{"compound": "WSi4C5", "space_group": "R3m", "system": "Sn substituting for Si (site 4 of 4), 1 in 16", "method": "optPBE-vdW", "remark": "doubtful: the cells may differ in a second way, such as a distortion that only some of them made, so their differences needn't come from the stated change", "density of states within about 0.4 eV of the Fermi level [states/eV per atom]": 0.232}
{"compound": "tetragonal CaIn6Y", "space_group": "P4/mmm", "system": "point defect La_Y, 1-in-4 replacement", "method": "vdW-DF-cx", "density of states within about 0.4 eV of the Fermi level [states/eV per atom]": 0.485}
{"compound": "BaZnGa", "space_group": "P63/mmc", "system": "neutral Zn vacancy, 24-atom cell", "method": "HSE", "density of states within about 0.4 eV of the Fermi level [states/eV per atom]": 0.666}
{"compound": "tetragonal SSiY2", "space_group": "I4_1/amd", "method": "r²SCAN", "density of states within about 0.4 eV of the Fermi level [states/eV per atom]": 0.215}
{"compound": "BaAl4", "space_group": "I4/mmm", "method": "GGA-PBEsol", "density of states within about 0.4 eV of the Fermi level [states/eV per atom]": 0.295}
{"compound": "tetragonal CHfNNb", "space_group": "P4mm", "system": "point defect P_N (site 1 of 4), 25% P doping", "method": "HSE", "density of states within about 0.4 eV of the Fermi level [states/eV per atom]": 0.267}
{"compound": "tetragonal Hf3Te2", "space_group": "I4/mmm", "system": "point defect I_Te, 1-in-10 replacement", "method": "rVV10", "density of states within about 0.4 eV of the Fermi level [states/eV per atom]": 0.633}
{"compound": "tetragonal Fe2Ni2Pt", "space_group": "P4mm", "system": "point defect Al_Ni (site 1 of 4), 25% Al doping", "method": "TASK", "density of states within about 0.4 eV of the Fermi level [states/eV per atom]": 0.726, "spin polarisation near the Fermi level [%]": -55.05, "net spin moment of the cell [μB]": 13.94, "largest spin moment on one atom [μB]": 3.172}
{"compound": "Pt6Ir4AlCo", "space_group": "Amm2", "method": "LDA", "remark": "not the ground state", "density of states within about 0.4 eV of the Fermi level [states/eV per atom]": 1.308, "spin polarisation near the Fermi level [%]": -10.45, "largest spin moment on one atom [μB]": 1.593}
{"compound": "rhombohedral Ca4In3", "space_group": "R-3", "system": "point defect v_Ca^× (next to 8 Ca and 6 In), periodic cell with 28 atoms", "method": "HSE", "density of states within about 0.4 eV of the Fermi level [states/eV per atom]": 0.456}
{"compound": "tetragonal Rh2ScSn", "space_group": "P4/mmm", "method": "HSE", "density of states within about 0.4 eV of the Fermi level [states/eV per atom]": 0.445, "shear modulus (Hill average) [GPa]": 60.64, "Young's modulus (Hill average) [GPa]": 162.7, "elastic constant C11 [GPa]": 232.9, "elastic constant C12 [GPa]": 140.0, "elastic constant C13 [GPa]": 142.1}
{"compound": "monoclinic ordered Ta0.25Nb0.75Al3", "space_group": "P2/m", "system": "point defect Ge_Al (site 1 of 6), 1-in-24 replacement", "method": "GGA-PBEsol", "density of states within about 0.4 eV of the Fermi level [states/eV per atom]": 0.219}
{"compound": "monoclinic AuCu3Ga4Sc4", "space_group": "Pm", "method": "LDA", "density of states within about 0.4 eV of the Fermi level [states/eV per atom]": 0.597}
{"compound": "tetragonal B2GeIr5Mg2", "space_group": "P4/mbm", "system": "point defect P_B, 1-in-8 replacement", "method": "HSE", "density of states within about 0.4 eV of the Fermi level [states/eV per atom]": 0.135}
{"compound": "orthorhombic AuBa2Cu", "space_group": "Pmc2_1", "method": "r2SCAN+SOC", "density of states within about 0.4 eV of the Fermi level [states/eV per atom]": 0.659}
{"compound": "Sc2TiZnN", "space_group": "P2/m", "system": "In substituting for Zn, 1 in 6", "method": "HSE", "density of states within about 0.4 eV of the Fermi level [states/eV per atom]": 0.367}
{"compound": "monoclinic MoSSe9Ta4", "space_group": "Cm", "method": "optB88-vdW", "density of states within about 0.4 eV of the Fermi level [states/eV per atom]": 0.550}
{"compound": "hexagonal CaP4Ru6", "space_group": "P-6m2", "system": "point defect Se_P (9-fold site), 1-in-12 replacement", "method": "GGA-PBEsol", "density of states within about 0.4 eV of the Fermi level [states/eV per atom]": 0.545}
{"compound": "monoclinic In2Se", "space_group": "C2/m", "system": "point defect Pb_In (next to 4 In and 2 Se), 1-in-16 replacement", "method": "HSE03", "density of states within about 0.4 eV of the Fermi level [states/eV per atom]": 0.207}
{"compound": "monoclinic Ge2Hf", "space_group": "C2/c", "system": "point defect Ga_Ge (6-fold site), 1-in-20 replacement", "method": "GGA-PBEsol", "density of states within about 0.4 eV of the Fermi level [states/eV per atom]": 0.261}
{"compound": "Mg2Co3Ga", "space_group": "R-3m", "system": "neutral Co vacancy, 24-atom cell", "method": "GGA-PBEsol", "density of states within about 0.4 eV of the Fermi level [states/eV per atom]": 0.862, "spin polarisation near the Fermi level [%]": -49.03, "net spin moment of the cell [μB]": 13.03, "largest spin moment on one atom [μB]": 1.387}
{"compound": "monoclinic CuLa4O7", "space_group": "C2/m", "method": "GGA-PBEsol", "density of states within about 0.4 eV of the Fermi level [states/eV per atom]": 0.062, "shear modulus (Hill average) [GPa]": 55.36, "Young's modulus (Hill average) [GPa]": 145.3, "Poisson's ratio (Hill average)": 0.312}
{"compound": "Hf2TaMoSi2", "space_group": "Pmn21", "method": "SCAN+rVV10", "density of states within about 0.4 eV of the Fermi level [states/eV per atom]": 0.276}
{"compound": "cubic Bi5S8", "space_group": "F-43m", "system": "point defect v_S^× (4-fold site), periodic cell with 26 atoms", "method": "r²SCAN", "density of states within about 0.4 eV of the Fermi level [states/eV per atom]": 0.006}